Relaxed structures from a DFT study of these cases:
- solid Cr(C11H10)(CO)3 (C11H10 has SMILES C1=CC2CC1c1ccccc12); molecular crystal
- gaseous Cr(C11H10)(CO)3 (C11H10 has SMILES C1=CC2CC1c1ccccc12)

They can include metastable forms, forms that only their symmetry keeps from distorting, and reference structures, such as a clean host or a free molecule. Many lattices were held, and may come from another functional.

The crystal (Cr(C11H10)(CO)3), relaxed in rev-vdW-DF2 with the lattice free:
{"group": "Pna2_1", "cell": {"a": 14.964, "b": 8.599, "c": 9.01}, "sites": [["C", "4a", 0.0078, 0.8696, 0.4071], ["C", "4a", 0.019, 0.992, 0.808], ["C", "4a", 0.0226, 0.7248, 0.9659], ["C", "4a", 0.055, 0.8703, 0.9165], ["C", "4a", 0.0675, 0.1907, 0.9638], ["C", "4a", 0.0686, 0.6479, 0.0818], ["C", "4a", 0.1092, 0.0568, 0.7473], ["C", "4a", 0.1334, 0.6236, 0.7193], ["C", "4a", 0.1339, 0.9347, 0.9783], ["C", "4a", 0.1463, 0.0934, 0.9051], ["C", "4a", 0.1473, 0.7135, 0.1443], ["C", "4a", 0.1808, 0.8576, 0.0928], ["C", "4a", 0.2275, 0.5144, 0.9311], ["C", "4a", 0.2331, 0.2752, 0.3185], ["Cr", "4a", 0.1668, 0.6944, 0.9017], ["H", "4a", 0.0306, 0.0496, 0.2279], ["H", "4a", 0.0363, 0.3287, 0.4158], ["H", "4a", 0.0448, 0.5355, 0.121], ["H", "4a", 0.0746, 0.2841, 0.0444], ["H", "4a", 0.0765, 0.8366, 0.4312], ["H", "4a", 0.0998, 0.163, 0.681], ["H", "4a", 0.1484, 0.9701, 0.6857], ["H", "4a", 0.1828, 0.6496, 0.2306], ["H", "4a", 0.2129, 0.1451, 0.9162], ["H", "4a", 0.2428, 0.905, 0.1375], ["O", "4a", 0.1137, 0.5773, 0.6006], ["O", "4a", 0.1681, 0.3311, 0.2671], ["O", "4a", 0.2315, 0.8992, 0.4502]]}

A free molecule (14 C, 1 Cr, 10 H and 3 O atoms), relaxed in rev-vdW-DF2:
28
pbc="F F F"
H -1.043 2.556 2.753
H -3.154 1.078 2.024
H -1.744 2.803 -0.633
H -0.641 1.648 -1.488
H 0.625 2.716 0.662
H -2.8 0.318 -0.521
H 2.508 -2.017 1.423
H 0.538 -3.398 0.74
H 2.386 0.485 1.374
H -1.588 -2.3 -0.005
O 2.82 -2.922 -2.099
O -0.788 -1.07 -3.314
O 2.489 1.288 -2.192
C 2.089 -2.139 -1.627
C -0.097 -1.022 -2.369
C 1.897 0.413 -1.684
C -1.206 2.045 1.806
C -2.263 1.305 1.441
C -1.138 1.891 -0.54
C -0.166 1.957 0.673
C -1.952 0.706 0.056
C 1.576 -1.524 1.146
C 0.453 -2.312 0.758
C 1.509 -0.112 1.12
C -0.748 -1.693 0.337
C 0.303 0.5 0.708
C -0.813 -0.281 0.323
Cr 0.947 -0.921 -0.871
